crystal; symmetry; system; method; remark; result
Mo_i in amorphous Si4O5N2; -; ε_F = E_g/2, referenced to the VBM; DD-PBE0 on r2SCAN geometries; "not checked against measurements; a learned potential made the glass; no lower charge was tried"; energetically favored charge state 0.00 e
isolated neutral Be–V atom pair; -; energies in the center-of-mass system, collision at zero impact parameter, lowest state found; scalar-relativistic Hartree-Fock; not checked against measurements; distance of closest approach r_0 at E = 3000 eV 0.166 Å
Ge–O scission by HF(aq) + H3O⁺(aq) in the Ge(OH)3-OSi(OH)3 cluster representing the oxide of SiGe; -; associative reaction path, 1 M etchant as a preformed complex, 3 added explicit waters; ωB97M-V/SMD//B3LYP-D4; this method missed its lab check; ΔE_elec of the product complex vs. separated reactants -65.5 kJ/mol
gas-phase reaction W(PF3)3 → W(PF3)2 + PF3; -; -; PBE0-D3(BJ); -; "length of the W-P bond to the dissociating ligand before dissociation 2.197 Å; sum of Wiberg-Mayer bond orders to the leaving ligand 1.31; relaxed force constant of the dissociating bond 336 N/m; net Bader charge on the leaving group in the reactant -0.21 e; vertical bond dissociation energy, electronic energy only 308 kJ/mol"
(0001)-oriented β-Si3N4 with surface concentrations of 6.0 × 10¹⁴ NH2/cm² and 6.0 × 10¹⁴ NH/cm²; -; "F atom (in F5Mo; bonded to Mo; 4.0 Å above the adsorbate-free surface's top heavy atom) of reacted MoF6 (split into F5H2MoN (with NH2 from the slab, with no bond to the surface) and F (on Si)), surface coverage 0.67 nm⁻²"; PBEsol ΔSCF on r2SCAN+rVV10 geometries; "its lab check passed, but had no case like this; other products may be lower; less sure, as electrons probably drifted into a level that the hole pulls down; a charge-transfer final state, so the main line may lie higher"; binding energy E_b of the fluorine 1s level with respect to the vacuum level of the surface without adsorbates (calibrated to one measured line) 688.35 eV
gas-phase reaction AlCl2(NHMe) → AlHCl2 + HN=CH2; -; -; transition-state theory on CCSD(T)//PBE0-D3(BJ); "not checked against measurements; the saddle lies below the separated products"; "lg(k∞/s⁻¹) at T = 200 °C -6.5; lg(k∞/s⁻¹) at T = 300 °C -3.1; lg(k∞/s⁻¹) at T = 400 °C -0.7"
amorphous 1:1:2 indium-gallium-zinc oxide; -; "O atom (bonded to 3 In and 1 Zn; 2.59 Å from the defect) at interstitial H (charge +1; as a hydroxyl; nearest metals Zn at 2.3 Å, In at 2.6 Å, In at 2.8 Å, Ga at 2.8 Å and Zn at 3.3 Å)"; DFT-r2SCAN; "such values missed their lab check; a learned potential made the glass"; "¹⁷O QCC (C_Q) 3.24 MHz; η (EFG) 0.60"
Al(acac)(CH3)2 adsorbed on Mo(321); -; acac: acetylacetonate; optB88-vdW//rev-vdW-DF2; "the same calculation in rev-vdW-DF2 missed its lab check on binding energies; some starts fell apart, so it may be short-lived"; "Gibbs free energy change on adsorption (harmonic) at 200 °C and 10 Pa -1.92 eV; Gibbs free energy change on adsorption (harmonic) at 300 °C and 10 Pa -1.59 eV; Gibbs free energy change on adsorption (harmonic) at 400 °C and 10 Pa -1.26 eV"
polar orthorhombic (Pca21) ZrO2 with Ti on 6.25% of the cation sites; -; (001) film at -2% biaxial strain, one quasi-random Zr30Ti2O64 cell, single domain, axis 1 the long one and 3 along the polarization as counted from fluorite; DFT (LDA); not checked against measurements; "C44 87 GPa; C55 101 GPa; C66 147 GPa"
Ga1 Sb1; -; point defect B_Ga, electrically neutral; DFT-r2SCAN; -; "d(B–Sb) for the 4 closest Sb atoms 2.37 Å; B–Sb stretching force constant for the 4 nearest Sb neighbors 4.2 eV/Å²"
the transition state of the gas-phase ligand exchange Cu(Me-amd) + Si2H6 → CuH + CH3NC(CH3)N(CH3)SiH2SiH3; -; "singlet path; Me-amd: N,N'-dimethylacetamidinate"; ωB97X-D3(BJ); -; "length of the Cu-N bond being cleaved 1.93 Å; Mayer bond order of the breaking Cu–N bond 0.56; length of the Si-H bond being cleaved 1.59 Å; Mayer bond order of the breaking Si–H bond 0.68; length of the developing copper–hydrogen bond 1.80 Å; Mayer's bond order for the nascent copper-hydrogen bond 0.28"
a free-standing (011) film of 8 cation layers cut from polar orthorhombic (Pca21) HfO2; -; polar axis c, with 1 × (O replaced by N on the positive face and H⁺ added on the negative face) per 37 Å² cell; LDA on r2SCAN+rVV10 geometries; "not checked against measurements; sensitive to the arrangement of H"; E_vac(P+ face) − E_vac(P− face) 0.27 eV
tetragonal BaTiO3; P4mm; point defect In_Ba; G₀W₀@r2SCAN + r2SCAN relaxation energies; "the perfect host is probably unstable at 0 K; the host's gap is unsure; not converged with the cell's size; not checked against measurements"; "(+/0) donor level above the valence band 2.44 eV; (0/−) acceptor level above the valence band 2.46 eV"
BH3 on acac-precovered Rh(111) (1.3 acac/nm²); -; 1.57 nm² cell, acac: acetylacetonate; r2SCAN+rVV10//rev-vdW-DF2; "the same calculation in rev-vdW-DF2 missed its lab check on clean surfaces; the slab's lower magnetic state isn't used; the clean surface's cell may differ in width"; change in adsorption energy relative to the clean surface (positive = weaker binding) 0.04 eV
amorphous InGaZnO4 of low density (4.75 g/cm³); -; "Zn atom (bonded to 4 O; 3.05 Å from the defect) at interstitial H (charge -1; as a hydroxyl; nearest metals Zn at 2.5 Å, In at 2.6 Å, Zn at 2.6 Å, In at 3.0 Å and Zn at 3.0 Å)"; DFT-r2SCAN; "such values missed their lab check; a learned potential made the glass; it may ionize in a larger cell; metals trap two of the electrons, and in HSE06 such forms are almost never as stable as charge +1"; "QCC C_Q for Zn-67 -22.6 MHz; η (EFG) 0.55"
MoCl_ad on the Si-terminated (112) facet of tetragonal MoSi2 in the presence of 7.3 preadsorbed silicon atoms per nm²; -; 1.24 nm² of surface per periodic cell; RPBE//rev-vdW-DF2; "the same calculation in rev-vdW-DF2 missed its lab check on clean surfaces; the surface itself rearranges; the layer rearranges into a higher form than its reference, and a lower one may exist; the search may have missed a lower arrangement of the layer"; "formation energy referenced to solid Mo and gas-phase HCl and H2 -1.12 eV; change in adsorption energy relative to the clean surface (positive = weaker binding) 0.27 eV"
organosilicate glass (SiCOH) with CH2 as a quarter of its bridges (modelled as Si32C16O48H32); -; reaction Si-C + NH3 → Si-NH2 + H-C of one molecule with one Si-C bond, at one 1.84 Å bond picked for a low product, with the attacked Si bonded to 3 O and 1 C, and the leaving C to 2 H and 2 Si at angles of 106°, 111° and 117° to the bond; transition-state theory on r2SCAN+rVV10; "not checked against measurements; the glass is a bond-switching model; may be several orders of magnitude too high; no tunnelling or back reaction"; "log10 of the first-order rate constant in s⁻¹ at 25 °C for a molecule adjacent to the bond -27.9; reaction rate per bond at 25 °C in equilibrium with a gas reservoir at 1 bar (log10 of the value in s⁻¹) -27.9"
alpha-quartz SiO2; P3221; As on Si's site, net spin 1 μB at charge 0 and 0 μB at charge -1; DD-r2SCAN; "one charge is never the lowest (negative U); such barriers missed their lab check, and real ones can be far lower"; "classical activation energy for electron capture at charge 0, from the CC diagram 0.69 eV; Marcus electron-capture barrier, q = 0 0.85 eV"
CaF2-type CoSi2; -; V_Co-mediated Re_Co diffusion, path: the lowest for long-range travel; DFT-PBEsol; not checked against measurements; "E_m(ΔV/V_0 = -1.5%, hydrostatic strain) 2.438 eV; E_m(ΔV/V_0 = +1.5%, hydrostatic strain) 2.294 eV; lowest migration barrier over all orientations under -2% biaxial strain in the (001) plane 2.345 eV; lowest migration barrier over all orientations under +2% biaxial strain in the (001) plane 2.271 eV; lowest migration barrier over all orientations with uniaxial stress along [100] giving -1% strain 2.352 eV; lowest migration barrier over all orientations with uniaxial stress along [100] giving +1% strain 2.315 eV"
SiH4 adsorbed on bare W(110); -; coverage 0.88 per nm², reacted: split into SiH3 (on W) and H (on W), 1 Si-H bond opened; RPBE; "the same calculation in r2SCAN+rVV10 missed its lab check; other products may be lower"; ΔE_ads, reactive, from the gas phase (exothermic < 0) -2.54 eV
Cl on O's site in a stack of orthorhombic Hf0.5Zr0.5O2 between W(001) electrodes with 6.0 more O per nm²; -; 1.5 Å from the electrode's outer plane at interface 1, at a site bonded to 1 W + 2 Zr, 7.5×10¹³ per cm²; DFT-r2SCAN; "one site in one model; the defect moves or rebonds away from this site"; "number of electrons donated to the metal gate by the defect, Bader partitioning 0.44; length of the shortest bond formed by the Cl atom, with W 2.44 Å; net atomic charge of Cl from Bader analysis -0.72 e"
zinc-blende GaAs; F-43m; interstitial Al, charge +1, no free-carrier scattering, 1e20 defects/cm³; HSE06 (partly with r2SCAN force constants) + T-matrix and Boltzmann transport; "the same calculation in r2SCAN missed its lab check on dopants that give free carriers; the defect's scattering is probably a little low"; "LTC at 300 K with a 20 nm boundary MFP 5.32 W m-1 K-1; LTC at 300 K with a 100 nm boundary MFP 9.75 W m-1 K-1; LTC at 300 K with a 1000 nm boundary MFP 16.6 W m-1 K-1"
pristine Ir(111); -; "N atom (bonded to 2 C and Sn, and to Ir of the surface; one of 2 alike) of intact adsorbed Sn(NMe2)4, surface coverage 0.98 nm⁻²"; RPBE ΔSCF on r2SCAN+rVV10 geometries; "not checked against measurements; partly dissociated, with a bond stretched by over 18%; at best metastable, as a reacted form is lower"; N 1s BE shift vs. N bonded to 2 C and Sn in Sn(NMe2)4(g) (WF of adsorbate-free surface added) -0.19 eV
(01-12)-oriented InF3 surface; -; reaction In* + 3 F* + 2 H(Me2amd)(g) → In vacancy + InF(Me2amd)2(g) + 2 HF(g) (Me2amd = N,N'-dimethylacetamidinate) at a top In atom (originally bonded to 6 F), simulation cell with a 1.17 nm² cross-section parallel to the surface; HSE06-D3(BJ)//r2SCAN+rVV10; r2SCAN+rVV10 missed its lab check on which materials etch; energy change of the overall reaction per etched atom 3.95 eV
third transition state in the aqueous cleavage of the Al-O bond of Al(OH)2(H2O)-OSi(OH)3 (a cluster model of a silicate of Al) by HF2⁻; -; "3 further explicit waters, etchant at 1 mol/L, a path on which the metal first binds the new group; at this point: 3 H transfers"; ωB97M-V/SMD//B3LYP-D4; -; "WBI(Al–O_leaving) 0.41; IAO partial charge of the central Al 1.50 e; IAO-derived partial atomic charge on the O being displaced -1.04 e"
ZrSiO4; I41/amd; vacancy of Zr, charge +1, spin 1/2, about C1 symmetry, nucleus: Si with 4 O at 1.62 to 1.63 Å, 3.47 Å from the atom with the most spin; r2SCAN on HSE06 geometries; "the state is in doubt; the isotropic part lacks core polarization"; "isotropic ²⁹Si hyperfine parameter A_iso 1.29 MHz; axial component b of the ²⁹Si hyperfine tensor (A∥ = a + 2b) -0.35 MHz"
H2 on clean β-Ga2O3(010); -; adsorbed without dissociation, 0.73/nm²; HSE06-D3//r2SCAN+rVV10; "the surface is metastable, as it has a lower form; at best metastable, as a reacted form is lower in r2SCAN+rVV10"; ΔE_ads (negative means binding) -0.26 eV
Si2 Ti1; Fddd; F bound to the Si vacancy, 2 Ti and 1 Si around the F atom, energy to form the vacancy counted, F2 gas as the F source, removed Si placed in a pure Si reservoir; PBEsol on rescaled r2SCAN geometries; not checked against measurements; "E_sol (no ZPE) -0.10 eV; solution energy including r2SCAN zero-point energy -0.09 eV"
step in which adsorbed TiI4 and adsorbed AlH2 react to give adsorbed AlH2I and adsorbed TiI3 on Al-terminated Al3Ti(110); -; -; r2SCAN+rVV10//rev-vdW-DF2; "the same calculation in rev-vdW-DF2 missed its lab check; may include the slab's own magnetism"; barrier height from the separately adsorbed reactants 0.25 eV
gas-phase reaction GeMe3(NHiPr) → GeMe3 + NHiPr; -; -; a collision-limit estimate on PBE0-D3(BJ); not checked against measurements; "upper-bound log10 k(p→∞) at 200 °C, with k in s⁻¹ -16.7; upper-bound log10 k(p→∞) at 300 °C, with k in s⁻¹ -10.3; upper-bound log10 k(p→∞) at 400 °C, with k in s⁻¹ -5.8"
bare Ru(0001) versus methylated amorphous SiO2 (a model of SiOCH), with 2.8 Si-CH3 and 1.4 OH per nm²; -; initial uptake of bis(acetylacetonato)dicarbonylruthenium with no inhibitor, precursor at 10 Pa; transition-state theory on r2SCAN+rVV10 (no better than guessing on published processes); "this method missed its lab check on sticking probabilities; first steps on ideal surfaces, not a film's selectivity; one patch of a glass that a learned potential made; the limits are for a further step that takes 1 s or no time; the slab may have a lower form; this approach missed its lab check on selectivity; uptake on Ru(0001) may be too high"; "lower limit of log_10[R_uptake(Ru(0001))/R_uptake(SiOCH)] at 150 °C 10.5; upper limit of the common logarithm of the uptake rate on Ru(0001) divided by that on SiOCH, 150 °C 12.1"
Cu2O(100) with a bridging OH density of 5.6 nm⁻², as a model of the native oxide on Cu; -; reaction OH* + H2 → H* + H2O, cell footprint 1.43 nm²; rev-vdW-DF2//r2SCAN+rVV10; r2SCAN+rVV10 missed its lab check on barriers; "activation barrier relative to the adsorbed state 1.06 eV; transition-state energy relative to the separated reactants 0.99 eV"